First-principles data

With r²SCAN+rVV10, we obtain for As₂SeS₂ [C2/m, monoclinic] a net magnetic moment of 0.0 μB per atom.